Simulation summary

| compound | space group | functional | result |
|---|---|---|---|
| Ca2GeSiN4 | I-4 | r²SCAN | electronic permittivity 4.91; ionic permittivity 9.66; refractive index 2.22; birefringence 0.052; reflectance below the gap 0.143; electronic polarisability 13.5 Å³ per formula unit |
| TbCl2F | C2/c | r²SCAN | electronic permittivity 3.27; ionic permittivity 6.49; refractive index 1.81; birefringence 0.072; reflectance below the gap 0.083; electronic polarisability 8.51 Å³ per formula unit |
| MoBr3 | P63/mcm | r²SCAN+U+rVV10 and HSE06 | electronic permittivity 4.26; ionic permittivity 0.90; refractive index 2.06; birefringence 0.474; reflectance below the gap 0.121; electronic polarisability 14.9 Å³ per formula unit |
| Cu(BF4)F | C2/c | r²SCAN and HSE06 | electronic permittivity 1.96; ionic permittivity 2.10; refractive index 1.40; birefringence 0.070; reflectance below the gap 0.028; electronic polarisability 4.95 Å³ per formula unit |
| InAl2As3 | Cc | HSE | electronic permittivity 9.00; refractive index 3.00; birefringence 0.025; reflectance below the gap 0.250; electronic polarisability 25.3 Å³ per formula unit |
| BaCa2MgSi2O8 | P-3 | HSE | electronic permittivity 3.04; refractive index 1.74; birefringence 0.030; reflectance below the gap 0.073; electronic polarisability 16.7 Å³ per formula unit |
| Rb2(N3)I | P4/mbm | HSE | electronic permittivity 2.78; refractive index 1.67; birefringence 0.125; reflectance below the gap 0.063; electronic polarisability 13.6 Å³ per formula unit |
| Ru2SeS3 | P21 | HSE | electronic permittivity 12.3; refractive index 3.50; birefringence 0.048; reflectance below the gap 0.309; electronic polarisability 17.7 Å³ per formula unit |
| TbCu(SO4)(OH)3 | Pnma | HSE | electronic permittivity 2.80; refractive index 1.67; birefringence 0.045; reflectance below the gap 0.064; electronic polarisability 12.3 Å³ per formula unit |
| SrGe2O5 | Cmce | HSE | electronic permittivity 3.48; refractive index 1.87; birefringence 0.072; reflectance below the gap 0.091; electronic polarisability 9.89 Å³ per formula unit |
| rock salt TmN | - | r²SCAN | electronic permittivity 9.54; ionic permittivity 66.9; refractive index 3.09; birefringence 0.000; reflectance below the gap 0.261; electronic polarisability 4.83 Å³ per formula unit |
| GeSi3 | P-4m2 | r²SCAN | electronic permittivity 12.3; ionic permittivity 0.00; refractive index 3.51; birefringence 0.001; reflectance below the gap 0.310; electronic polarisability 15.6 Å³ per formula unit |
| Ca4NF5 | Immm | r²SCAN | electronic permittivity 2.78; ionic permittivity 6.78; refractive index 1.67; birefringence 0.104; reflectance below the gap 0.063; electronic polarisability 13.3 Å³ per formula unit |
| BaGeS3 | P21/c | HSE | electronic permittivity 4.78; refractive index 2.19; birefringence 0.167; reflectance below the gap 0.139; electronic polarisability 17.6 Å³ per formula unit |
| ZnCrO4 | Cmcm | r²SCAN | electronic permittivity 4.42; ionic permittivity 5.70; refractive index 2.10; birefringence 0.210; reflectance below the gap 0.126; electronic polarisability 9.10 Å³ per formula unit |
| fingerite (Cu11V6O26) | - | HSE | electronic permittivity 4.66; refractive index 2.16; birefringence 0.116; reflectance below the gap 0.135; electronic polarisability 64.2 Å³ per formula unit |
| CaCd2P2 | P-3m1 | r²SCAN | electronic permittivity 9.91; ionic permittivity 10.2; refractive index 3.15; birefringence 0.071; reflectance below the gap 0.268; electronic polarisability 20.0 Å³ per formula unit |
| antifluorite Na2O | - | r²SCAN | electronic permittivity 2.85; ionic permittivity 3.61; refractive index 1.69; birefringence 0.000; reflectance below the gap 0.066; electronic polarisability 3.78 Å³ per formula unit |
| BaCr2S4 | Pmmn | r²SCAN and HSE06 | electronic permittivity 6.24; ionic permittivity 4.70; refractive index 2.50; birefringence 0.363; reflectance below the gap 0.184; electronic polarisability 24.2 Å³ per formula unit |
| BaGeTeO6 | P312 | HSE | electronic permittivity 3.14; refractive index 1.77; birefringence 0.111; reflectance below the gap 0.077; electronic polarisability 13.1 Å³ per formula unit |
| Zn2TeSe | I-42d | HSE | electronic permittivity 6.75; refractive index 2.60; birefringence 0.008; reflectance below the gap 0.197; electronic polarisability 15.8 Å³ per formula unit |
| clinopyroxene CaZnGe2O6 | C2/c | r²SCAN | electronic permittivity 3.48; ionic permittivity 6.61; refractive index 1.87; birefringence 0.043; reflectance below the gap 0.091; electronic polarisability 12.9 Å³ per formula unit |
| Gd2W3O12 | Pbcn | HSE | electronic permittivity 2.59; refractive index 1.61; birefringence 0.019; reflectance below the gap 0.054; electronic polarisability 30.7 Å³ per formula unit |
| Mg6TiO8 | Fm-3m | r²SCAN | electronic permittivity 3.31; ionic permittivity 8.63; refractive index 1.82; birefringence 0.000; reflectance below the gap 0.084; electronic polarisability 15.5 Å³ per formula unit |